Cs2KVF6 [R-3m] | r²SCAN+U | average partial charge on cesium by Bader partitioning 0.92 e | average partial charge on potassium by Bader partitioning 0.89 e | average partial charge on vanadium by Bader partitioning 2.11 e | average partial charge on fluorine by Bader partitioning -0.81 e
C4H6CaN6O8P2 [P21/c] | r²SCAN+rVV10 | average partial charge on calcium by Bader partitioning 1.68 e | average partial charge on carbon by Bader partitioning 2.01 e | average partial charge on phosphorus by Bader partitioning 3.78 e | average partial charge on oxygen by Bader partitioning -1.40 e | average partial charge on nitrogen by Bader partitioning -1.53 e | average partial charge on hydrogen by Bader partitioning 0.52 e
AgZnAl4 [C2/m] | r2SCAN | average partial charge on silver by Bader partitioning -0.76 e | average partial charge on zinc by Bader partitioning -0.22 e | average partial charge on aluminum by Bader partitioning 0.25 e
Ni₂HfYP₂ [P6₃/mmc] | r2SCAN | average partial charge on yttrium by Bader partitioning 1.74 e | average partial charge on hafnium by Bader partitioning 1.82 e | average partial charge on nickel by Bader partitioning -0.59 e | average partial charge on phosphorus by Bader partitioning -1.19 e
La6Ga2N [C2/m] | r2SCAN | average partial charge on lanthanum by Bader partitioning 0.97 e | average partial charge on gallium by Bader partitioning -1.83 e | average partial charge on nitrogen by Bader partitioning -1.81 e
Ga₂PdMg₄ [Cmmm] | r2SCAN | average partial charge on magnesium by Bader partitioning 1.49 e | average partial charge on palladium by Bader partitioning -2.29 e | average partial charge on gallium by Bader partitioning -1.83 e
Rh₂RuY₃ [Cmmm] | r2SCAN | average partial charge on yttrium by Bader partitioning 1.57 e | average partial charge on ruthenium by Bader partitioning -1.60 e | average partial charge on rhodium by Bader partitioning -1.56 e
GaPtNb [P6̄m2] | r2SCAN | average partial charge on niobium by Bader partitioning 1.19 e | average partial charge on platinum by Bader partitioning -1.24 e | average partial charge on gallium by Bader partitioning 0.05 e
Ir₃NiCa₂Sb₄ [P4̄m2] | r2SCAN | average partial charge on calcium by Bader partitioning 1.46 e | average partial charge on nickel by Bader partitioning -0.16 e | average partial charge on iridium by Bader partitioning -1.26 e | average partial charge on antimony by Bader partitioning 0.26 e
PdHgBi₂O₆ [R3] | r2SCAN | average partial charge on bismuth by Bader partitioning 1.94 e | average partial charge on mercury by Bader partitioning 1.04 e | average partial charge on palladium by Bader partitioning 1.45 e | average partial charge on oxygen by Bader partitioning -1.06 e
MnVP₄O₁₄ [P1] | r²SCAN+U | average partial charge on manganese by Bader partitioning 2.01 e | average partial charge on vanadium by Bader partitioning 2.50 e | average partial charge on phosphorus by Bader partitioning 3.89 e | average partial charge on oxygen by Bader partitioning -1.43 e
Cr₄Cs₂O₁₃ [P2₁/c] | r2SCAN | average partial charge on cesium by Bader partitioning 0.94 e | average partial charge on chromium by Bader partitioning 2.18 e | average partial charge on oxygen by Bader partitioning -0.81 e